compound  symmetry  case  method  remark  effective mass of electrons [m₀]
Sn3SiS4Se4  P2/m  lattice fixed to that of Sn3GeS4Se4  rev-vdW-DF2  -  0.34
rubidium potassium copper arsenide RbKCuAs  P2_1/m  -  HSE06 hybrid DFT  -  0.26
SbCl5  P63/mmc  at 0.5 GPa  vdW-DF-cx  -  0.47
ordered In0.4Ga0.6P  Imm2  biaxial ε∥ = +1.6%, (100) plane  r2SCAN+D4  -  0.10
GeH3BCl5NSi  P2_1/m  -  r2SCAN+rVV10  -  2.38
CO2  P4_2/mnm  at 0.5 GPa  DFT-LDA  -  0.93
PbSbSe2I  C2/m  at 3 GPa  r2SCAN meta-GGA  -  0.26
half-Heusler HfPtPb  F-43m  -  vdW-DF3-opt2  doubtful  0.15
C6H8N10O10  P-1  biaxial ε∥ = +0.5%, (001) plane  r2SCAN+D3(BJ)  doubtful: the cell may not be fully relaxed  4.25
C14H12Cl6Si2  P-1  at 0.5 GPa  r2SCAN+D3(BJ)  doubtful  2.36
Nb2SbO7F  Cmmm  -  HSE06 hybrid DFT  -  0.34
potassium titanium oxide K2Ti4O9  C2/m  at 8 GPa  HSE06 hybrid DFT  doubtful  2.32